Computed values

Crystal  Symmetry  Functional  Compression modulus [GPa]
In₂GaAlSb₄  P3m1, #156  PBEsol  47